DFT results

HSE06 gives Rb2S3(010) surface [Cmc21] (S termination above 2 S, from the bulk band edges) an electron affinity of 2.79 eV.